Computed values

formula, symmetry, theory, D(E_F) [per eV per atom]
Sc₈Fe₂Au, C2/m, r2SCAN, 0.68
CePd2Sn4, Cmcm, r2SCAN, 0.42